First-principles data

Ni2Fe3 (space group Fmmm), ε_biax = +1% in the (001) plane / GGA-PBEsol / longest distance from Fe to its first shell of neighbours: 3.074 Å / strain normal to the (001) plane: -0.917 %
NiCo2Fe3 (space group Cmmm), ε_biax = -2% in the (001) plane / GGA-PBE / longest distance from Fe to its first shell of neighbours: 3.119 Å / strain normal to the (001) plane: 3.377 %
LaFeO3 (space group Pnma) / GGA-PBEsol / longest distance from Fe to its first shell of neighbours: 1.932 Å
ordered FeS0.5Se0.5 (space group P21/m), uniaxial [100] strain of -1% / GGA-PBE / longest distance from Fe to its first shell of neighbours: 2.768 Å / mean transverse strain: 0.396 %
NiPt2Fe (space group Cmmm), ε_biax = +2% in the (001) plane / GGA-PBEsol / longest distance from Fe to its first shell of neighbours: 2.755 Å / strain normal to the (001) plane: -1.399 %
iron(III) tantalate (FeTaO4) (space group F222), uniaxial [100] strain of -0.8% / GGA-PBEsol / longest distance from Fe to its first shell of neighbours: 2.115 Å / mean transverse strain: 0.306 %
FeCu2GeS4 (space group Fmm2) / GGA-PBE / longest distance from Fe to its first shell of neighbours: 2.298 Å
NiFeB2 (space group P21/m), uniaxial [100] strain of -0.75% / GGA-PBEsol / longest distance from Fe to its first shell of neighbours: 2.125 Å / mean transverse strain: 0.265 %
Fe2LiNaF6 (space group Amm2), uniaxial [001] strain of +1% / GGA-PBEsol / longest distance from Fe to its first shell of neighbours: 2.075 Å / mean transverse strain: -0.327 %
CoFe2Mn (space group Cmmm), ε_biax = +3% in the (100) plane / GGA-PBEsol / longest distance from Fe to its first shell of neighbours: 2.445 Å / strain normal to the (100) plane: -3.052 %
Fe2OF3 (space group Cmcm), ε_biax = -1% in the (001) plane / GGA-PBE (remark: not the ground state) / longest distance from Fe to its first shell of neighbours: 2.129 Å / strain normal to the (001) plane: 0.991 %
NiPdPtFe9 (space group Amm2), ε_biax = -4.5% in the (100) plane / GGA-PBEsol / longest distance from Fe to its first shell of neighbours: 2.657 Å / strain normal to the (100) plane: 6.772 %
Ni5PdFeMn (space group Amm2), uniaxial [010] strain of -1.2% / GGA-PBE / longest distance from Fe to its first shell of neighbours: 2.652 Å / mean transverse strain: 0.446 %
NiCoFe (space group Imm2), uniaxial [010] strain of -1% / GGA-PBEsol / longest distance from Fe to its first shell of neighbours: 2.497 Å / mean transverse strain: 0.405 %
NiPtFeMn (space group Pmmm), uniaxial [100] strain of +3% / GGA-PBE / longest distance from Fe to its first shell of neighbours: 2.659 Å / mean transverse strain: -1.270 %
FeTeSe (space group Pmn21), +0.75% uniaxial strain along [010] / GGA-PBEsol / longest distance from Fe to its first shell of neighbours: 2.482 Å / mean transverse strain: -0.178 %